According to HSE, the Va<sub>Re</sub> (q = 0) defect in potassium tetraoxorhenate(VII) in I4<sub>1</sub>/a, No. 88 (24-atom host supercell) has a calculated energy of the lowest unoccupied state relative to the highest occupied state of 0.940 eV, a net spin magnetisation per cell of 3 μ_B and a maximum site-projected spin moment of 0.565 μ_B.
According to r²SCAN+SOC, Cs<sub>2</sub>PdS<sub>2</sub> in Cmc2<sub>1</sub>, No. 36 (remark: doubtful: it includes the strain energy of another functional's geometry) has an E<sub>form</sub> of -1.05 eV per atom.
At the GGA-PBEsol level, the Mg<sub>3</sub>PtAl<sub>3</sub>Ge<sub>2</sub> (10-10) surface in P-62m, No. 189 (slab thickness = 17.5 Å) shows a D(E) averaged from about 0.2 eV below to about 0.2 eV above E<sub>F</sub> of 0.249 states/eV per atom.
At the GGA-PBEsol level, the InTaO<sub>3</sub> (100) surface in C2/m, No. 12 (slab thickness = 9.5 Å) shows a surface energy of 0.75 J m-2.
According to optPBE-vdW, ZrNiAl-type GdPdAl has a calculated E<sub>g</sub> of 0.00 eV.
At the LDA level, the Pb<sub>Ga</sub> defect (site 2 of 3) in La<sub>2</sub>IrPt<sub>3</sub>Ga<sub>4</sub> in C222, No. 21 (substituted fraction x = 1/12) shows a D(E) averaged from about 0.4 eV below to about 0.4 eV above E<sub>F</sub> of 0.555 states/eV per atom.
According to r²SCAN, the Ru<sub>2</sub>CoNiAl<sub>4</sub> (100) surface in I4/mmm, No. 139 (slab thickness = 10.4 Å) has a workfunction of 4.84 eV.
According to PBEsol+D3(BJ), the barium tellurate (001) surface in P2<sub>1</sub>/c, No. 14 (slab thickness = 6.8 Å) has a conduction band minimum below the vacuum level of 2.73 eV.